Computed values

* bare W(110), surface W atom (bonded to 10 W, and to Cl and Al of the adsorbate; 0.1 Å above the adsorbate-free surface's top heavy atom) beside reacted AlMe2Cl (split into C2H6Al (on W) and Cl (on W)), coverage 0.88 per nm²: RPBE ΔSCF on r2SCAN+rVV10 geometries (remark: its lab check passed, but had no case like this; other products may be lower) core-level W 4f7/2 binding energy (from the Fermi level, calibrated to one measured line) 31.26 eV, core-level W 4f7/2 binding-energy shift (relative to the substrate's own line) -0.13 eV